Simulation summary

At the r2SCAN level, Mg₄AgIn₇ (space group No. 12) shows a DOS at the Fermi level of 0.37 per eV per atom.
At the r2SCAN level, BaPd₂In (space group No. 166) shows a ħω_p (intraband, unscreened) of 4.88 eV, a lowest principal unscreened plasma frequency of 2.27 eV, a lowest plasmon energy ħω_pl of 6.02 eV, a −ε′/ε″ (633 nm) of 0.27, an absorptance averaged over the solar spectrum in the opaque limit of 40 % and a daylight transmission at 10 nm thickness of 45 %.
At the r2SCAN+rVV10 level, C₁₃H₁₂ClNO₂ (space group No. 2) shows a 45 component of the elastic stiffness tensor in Voigt notation of 0.7 GPa, a 46 component of the elastic stiffness tensor in Voigt notation of -0.3 GPa and a 56 component of the elastic stiffness tensor in Voigt notation of -0.8 GPa.
At the r2SCAN level, NdRuAsO (space group No. 129) shows a CIELAB lightness L* of 73, a CIELAB a* of -2, a b* of 7 and a CIELAB chroma of 7.
At the r2SCAN level, Zr₂TiZn₂ (space group No. 65) shows a Zr-4d N(E_F) per eV per Zr atom of 1.27, a Ti-3d N(E_F) per eV per Ti atom of 1.03 and a Zn-3d N(E_F) per eV per Zn atom of 0.023.
At the r2SCAN+rVV10 level, C₂₂H₃₄Cu₂I₂O₄S₄ (space group No. 12) shows an electron mass 5° off the c-axis of 2.3 m₀ and an effective mass of conduction electrons along a direction inclined 5° to the reciprocal lattice vector a* of 30 m₀.
At the r2SCAN+rVV10 shifted to the HSE06 gap level, GaPaBr6 (space group C2/m) shows a refractive index n (λ → ∞) of 2.08, a high-frequency dielectric constant of 4.32, a n(589 nm) of 2.22, a Δn(λ → ∞) of 0.162, an optical anisotropy Δn (589 nm) of 0.246 and a direct-transition absorption onset at α = 1 × 10⁴ cm⁻¹ of 2.78 eV.
At the r2SCAN+rVV10 level, Cs₂AgNbS₄ (space group No. 70) shows a magnitude of C_Q(S) of 7.52 MHz and a highest S NQR frequency of 3.90 MHz.
At the r2SCAN+rVV10 level, C₆H₂₀CuN₄O₆ (space group No. 2) shows a site-resolved magnetic moment (Cu) of 0.64 μ_B.
At the r2SCAN+rVV10 level, rhodium tetrafluoride (space group No. 65) shows an EFG V_zz (Rh) of 22.7 ×10²¹ V/m² and an asymmetry parameter η of the Rh EFG tensor of 0.07.
According to r2SCAN+rVV10, 2H-niobium diselenide has a net magnetization of 0.29 Bohr magnetons per atom.
At the r2SCAN level, Mn3Pd4Pt (space group Cmmm) shows a density of states at the Fermi level with spin-orbit coupling of 0.40 per eV per atom.
At the r2SCAN level, LiBe₂AsH₂ (space group No. 11) shows a mean atomic volume of 12.5 Å3/atom.
At the r2SCAN level, the 57Fe Mössbauer effect in WFeGe (space group No. 216) shows a Fe IS vs. α-Fe of -0.26 mm/s and a Fe quadrupole splitting of 0.00 mm/s.
At the r2SCAN+rVV10 level, the 155Gd Mössbauer effect in Ba₂GdAlSe₅ (space group No. 2) shows a Gd isomer shift relative to the SmPd₃ source of 0.51 mm/s, an electric quadrupole interaction parameter eQV_zz for gadolinium of 2.13 mm/s, an EFG V_zz (Gd) of 4.85 ×10²¹ V/m² and an asymmetry parameter η of the Gd EFG tensor of 0.69.
According to r2SCAN, Nd₂ScSi₂ (space group No. 127) has a real part of the dielectric constant at a wavelength of 633 nm of 4.2 and a dielectric loss factor ε″ at 633 nm wavelength of 16.